Simulation summary

* orthorhombic B$_{4}$Cr$_{2}$Mo in Immm, No. 71: r²SCAN mass density 6.61 g/cm³, energy above the convex hull of competing phases 22 meV/atom, atomisation energy per atom 5.75 eV/atom, Fermi-level density of states 0.33 per eV per atom
* hexagonal Ge$_{3}$V$_{5}$ in P6$_{3}$/mcm, No. 193: r²SCAN net magnetization 0.20 μ_B/atom
* AlSb in F-43m, carriers: electrons: HSE06 HSE06 electron effective mass along the lightest direction 0.35 mₑ, HSE06 electron effective mass along the heaviest direction 0.35 mₑ, assured electron density-of-states effective mass (HSE06) 1.36 mₑ, N$_{v}$*K* (electrons, HSE06) 7.7, assured electron complexity factor (HSE06) 7.7, min[E$_{CB2}$(k) − E$_{CB1}$(k)] for k near the CBM (HSE06) 0.22 eV
* tetragonal Pd$_{4}$Si in I4/m, No. 87: r²SCAN current spin polarization (I$_{maj}$ − I$_{min}$)/(I$_{maj}$ + I$_{min}$) 0.00 %, minimum directional plasma frequency 5.26 eV, max. eigenvalue of the ω$_{p}$ tensor 5.76 eV, resistivity–MFP product 10.1 10⁻¹⁶ Ω m², ρλ along the best axis 9.5 10⁻¹⁶ Ω m², resistivity scaling figure of merit ρ$_{0}$ × λ (worst axis) 10.4 10⁻¹⁶ Ω m²
* orthorhombic CoO$_{5}$Ti$_{2}$ in Cmcm, No. 63: Boltzmann equation in r2SCAN+U wave-like tunneling fraction of the lattice thermal conductivity at room temperature from the Boltzmann transport equation with r2SCAN+U 7.47 %, mean fractional linewidth ⟨Γ/ω⟩ at room temperature from the r2SCAN+U phonon Boltzmann equation 2.97 %
* monoclinic SSe$_{3}$Sn$_{3}$ in P2$_{1}$/m, No. 11: r²SCAN net magnetization 0.00 μ_B/atom
* rhombohedral AlGaO$_{6}$Zn$_{3}$ in R3m, No. 160, temperature: 300, grain: 20, mass of: Ga, mass: 114.8: Boltzmann equation in r2SCAN, with Ga's mass set to 114.8 directionally averaged κ$_{L}$ at room temperature from the r2SCAN phonon BTE with one element's mass altered 12.75 W m⁻¹ K⁻¹, lattice thermal conductivity along the most conductive direction at room temperature (BTE, r2SCAN, atomic mass of one element changed) 14.63 W m⁻¹ K⁻¹, κ$_{lat}$ along the lowest-conductivity axis (T = 300 K, BTE, r²SCAN, mass of one atomic species changed) 8.98 W m⁻¹ K⁻¹, r2SCAN-BTE phonon thermal conductivity anisotropy factor (highest/lowest direction) at room temperature after changing the atomic mass of one element 1.63, direction-averaged κ$_{L}$ at room temperature without isotope scattering (r2SCAN phonon BTE, modified atomic mass for one element) 13.24 W m⁻¹ K⁻¹, mean relative phonon linewidth at room temperature (BTE, r2SCAN, one element's mass changed) 2.00 %
* Cs2Ca2Be3F12 in P213: a fit to the RPA's screening (on r2SCAN's bands) range-separation parameter μ 1.38 Å⁻¹
* (010)-oriented orthorhombic SSi$_{2}$ surface in Cmcm, No. 63: r2SCAN+rVV10 VBM depth below vacuum 5.31 eV
* Ti5Te4 in I4/m, no spin: r2SCAN+rVV10 shear modulus of elasticity 37.3 GPa, modulus of elasticity in tension 96 GPa
* SrGeTeO6 in P312, (10-11) surface: PBEsol (remark: may be polar) surface formation energy 0.97 J/m2
* GdPt2O4 in I41/a: r²SCAN mass density 11.79 g/cm³, energy above the convex hull of competing phases 3 meV/atom, atomisation energy per atom 5.58 eV/atom, Fermi-level density of states 0.28 per eV per atom
* Sn2O(PO4)2 in C2/m: DD-r2SCANH with spin-orbit coupling theoretical bandgap 6.41 eV
* triclinic Al$_{13}$Pd$_{2}$ in P$\bar{1}$, No. 2: r²SCAN E$_{p}$,mid/E$_{p}$,max of the three principal plasma energies 0.89, solar absorptivity of a planar surface 18 %, light transmittance τ$_{v}$ of a layer of thickness 10 nm under daylight illumination 11 %, Q$_{LSP}$ (−ε′/ε″) at 633 nm 0.98, optical reflectivity at a wavelength of 633 nm 79 %, reflectance difference between polarizations at 633 nm 7 points
* (11$\bar{2}$0)-oriented rhombohedral Ba$_{2}$BiIrO$_{6}$ surface in R$\bar{3}$, No. 148: r²SCAN surface formation energy 0.69 J/m2
* orthorhombic HfPd$_{4}$Rh in Cmmm, No. 65: r²SCAN formation enthalpy -0.59 eV/atom